## KAgTiSe3 [P2_1/m, monoclinic]
r2SCAN+rVV10 results
field gradient Vzz (K): -0.92 ×10²¹ V/m²
field gradient's asymmetry (K): 0.54
quadrupole coupling size (K): 1.35 MHz
highest NQR line (K): 0.705 MHz
field gradient Vzz (Ag): -1.93 ×10²¹ V/m²
field gradient's asymmetry (Ag): 0.27

## MnAsO4·H2O [C2/c]
r2SCAN+U results
field gradient Vzz (Mn): -0.85 ×10²¹ V/m²
field gradient's asymmetry (Mn): 0.43
quadrupole coupling size (Mn): 6.81 MHz
highest NQR line (Mn): 1.98 MHz
field gradient Vzz (H): 3.09 ×10²¹ V/m²
field gradient's asymmetry (H): 0.09

## LaYAu2Ga2 [P-3m1, trigonal]
DFT-r2SCAN results
field gradient Vzz (La): -3.86 ×10²¹ V/m²
field gradient's asymmetry (La): 0.00
quadrupole coupling size (La): 19.2 MHz
highest NQR line (La): 4.12 MHz
field gradient Vzz (Y): 3.16 ×10²¹ V/m²
field gradient's asymmetry (Y): 0.00

## LaFeRhGe2 [I-4m2, tetragonal]
DFT-r2SCAN results
field gradient Vzz (La): -5.78 ×10²¹ V/m²
field gradient's asymmetry (La): 0.06
quadrupole coupling size (La): 28.8 MHz
highest NQR line (La): 6.17 MHz
field gradient Vzz (Fe): 1.25 ×10²¹ V/m²
field gradient's asymmetry (Fe): 0.51

## Sr2Au6SiAs [Pmmn, orthorhombic]
DFT-r2SCAN results
field gradient Vzz (As): -6.81 ×10²¹ V/m²
field gradient's asymmetry (As): 0.67
quadrupole coupling size (As): 51.2 MHz
highest NQR line (As): 27.4 MHz

## Mn(AsF6)2 [I-42d]
r2SCAN+U results
field gradient Vzz (Mn): 1.00 ×10²¹ V/m²
field gradient's asymmetry (Mn): 0.00
quadrupole coupling size (Mn): 7.99 MHz
highest NQR line (Mn): 2.40 MHz
field gradient Vzz (As): 8.59 ×10²¹ V/m²
field gradient's asymmetry (As): 0.10

## Li4BeCl6 [Cc, monoclinic]
DFT-r2SCAN results
field gradient Vzz (Be): 0.038 ×10²¹ V/m²
field gradient's asymmetry (Be): 0.38
quadrupole coupling size (Be): 0.048 MHz
highest NQR line (Be): 0.025 MHz

## GdNiCuSi2 [I-4m2, tetragonal]
DFT-r2SCAN results
field gradient Vzz (Si): 1.82 ×10²¹ V/m²
field gradient's asymmetry (Si): 0.52